According to HSE12s, BeCd₂MgTe₄ (P4̄2m, #111) (remark: doubtful: it includes the strain energy of another functional's geometry) has a ΔE_mix vs. P4̄3m BeCd₃Te₄ and P4̄3m BeMg₃Te₄ of -0.527 meV per atom.